Calculated properties

[AM05+U] Zn4SSe2Te in #121: shear modulus (Hill average) = 30.14 GPa, Young's modulus (Hill average) = 77.59 GPa, elastic constant C11 = 86.53 GPa, elastic constant C12 = 47.80 GPa, elastic constant C13 = 48.21 GPa
[PET-OMat-S (machine-learned potential)] LaNiSb in F-43m: shear modulus (Hill average) = 38.50 GPa, Young's modulus (Hill average) = 99.90 GPa, elastic constant C11 = 178.7 GPa, elastic constant C12 = 33.89 GPa, elastic constant C44 = 24.52 GPa, Poisson's ratio (Hill average) = 0.297
[PET-MAD-S 1.6 (machine-learned potential)] BaAl3Si in #107: shear modulus (Hill average) = 37.89 GPa, Young's modulus (Hill average) = 93.95 GPa, elastic constant C11 = 94.73 GPa, elastic constant C12 = 38.96 GPa, elastic constant C13 = 43.63 GPa, elastic constant C33 = 99.87 GPa
[SG4] Ba2HfS2Se2 in I4/mmm: shear modulus (Hill average) = 30.39 GPa, Young's modulus (Hill average) = 77.77 GPa, elastic constant C11 = 133.0 GPa, elastic constant C12 = 29.62 GPa, elastic constant C13 = 25.40 GPa
[vdW-DF-C09] BaSrAlTaO6 in #216: shear modulus (Hill average) = 116.5 GPa, Young's modulus (Hill average) = 286.9 GPa, highest zone-centre vibration of the computed cell = 819.8 cm⁻¹, Poisson's ratio (Hill average) = 0.231, longitudinal speed of sound in a polycrystal = 6.826 km/s, transverse speed of sound in a polycrystal = 4.035 km/s
[PET-OMAD-S (machine-learned potential)] Ti2CuAg3 in P-6m2: shear modulus (Hill average) = 42.95 GPa, Young's modulus (Hill average) = 116.3 GPa, highest zone-centre vibration of the computed cell = 250.6 cm⁻¹, energy of mixing from TiCu2 and TiAg2 in the P6/mmm structure = 32.67 meV/atom, Poisson's ratio (Hill average) = 0.353, longitudinal speed of sound in a polycrystal = 4.702 km/s
[PET-OMat-S (machine-learned potential)] Fe2CoMn3 in P2/m (remark: not the ground state): shear modulus (Hill average) = 99.09 GPa, Young's modulus (Hill average) = 231.5 GPa, Poisson's ratio (Hill average) = 0.168, longitudinal speed of sound in a polycrystal = 5.403 km/s, transverse speed of sound in a polycrystal = 3.413 km/s, elastic Debye temperature = 504.1 K
[DFT (PBEsol)] InAl4N5 in #119: shear modulus (Hill average) = 97.38 GPa, Young's modulus (Hill average) = 248.7 GPa, elastic constant C11 = 354.0 GPa, elastic constant C12 = 55.77 GPa, elastic constant C13 = 151.1 GPa
[DFT (r2SCAN)] Heusler TiRu2Sn in #225: shear modulus (Hill average) = 122.1 GPa, Young's modulus (Hill average) = 310.5 GPa, elastic constant C11 = 391.4 GPa, elastic constant C12 = 144.2 GPa, elastic constant C44 = 121.1 GPa
[SevenNet-0 (machine-learned potential)] MgLaAgSiGe in #20: shear modulus (Hill average) = 26.22 GPa, Young's modulus (Hill average) = 70.25 GPa, highest zone-centre vibration of the computed cell = 334.7 cm⁻¹, energy of mixing from MgLaAgSi2 and MgLaAgGe2 in the I-4m2 structure = 7.759 meV/atom, Poisson's ratio (Hill average) = 0.340, longitudinal speed of sound in a polycrystal = 4.292 km/s
[DFT (PBEsol)] Li3Au3H4F2 in Cm: shear modulus (Hill average) = 16.10 GPa, Young's modulus (Hill average) = 43.24 GPa, highest zone-centre vibration of the computed cell = 2152 cm⁻¹, Poisson's ratio (Hill average) = 0.343, longitudinal speed of sound in a polycrystal = 2.867 km/s, transverse speed of sound in a polycrystal = 1.403 km/s
[MACE-MPA-0 (machine-learned potential)] Sc3Pt2Zn in P4/mmm: shear modulus (Hill average) = 44.96 GPa, Young's modulus (Hill average) = 118.2 GPa, elastic constant C11 = 144.8 GPa, elastic constant C12 = 92.73 GPa, elastic constant C13 = 80.89 GPa, elastic constant C33 = 155.5 GPa
[DFT (PBEsol)] Ga2Al2B2Sb3P3 in #5: shear modulus (Hill average) = 46.70 GPa, Young's modulus (Hill average) = 117.6 GPa, highest zone-centre vibration of the computed cell = 585.5 cm⁻¹, energy of mixing from GaAlBP3 and GaAlBSb3 in the Imm2 structure = 42.05 meV/atom, Poisson's ratio (Hill average) = 0.259, Vickers hardness (empirical estimate) = 7.052 GPa
[SevenNet-l3i5+D3(BJ) (machine-learned potential)] Be5SSe4 in #160: shear modulus (Hill average) = 41.79 GPa, Young's modulus (Hill average) = 108.1 GPa, elastic constant C11 = 150.5 GPa, elastic constant C12 = 59.36 GPa, elastic constant C13 = 50.60 GPa, elastic constant C33 = 165.1 GPa
[MACE-MPA-0 (machine-learned potential)] NiAlP in #216: shear modulus (Hill average) = 25.99 GPa, Young's modulus (Hill average) = 73.24 GPa, elastic constant C11 = 150.6 GPa, elastic constant C12 = 125.5 GPa, elastic constant C44 = 42.07 GPa, Poisson's ratio (Hill average) = 0.409
[PET-OMAD-S (machine-learned potential)] ScPd2Ga in #123: shear modulus (Hill average) = 29.00 GPa, Young's modulus (Hill average) = 80.74 GPa, elastic constant C11 = 136.3 GPa, elastic constant C12 = 114.3 GPa, elastic constant C13 = 116.5 GPa, elastic constant C33 = 165.5 GPa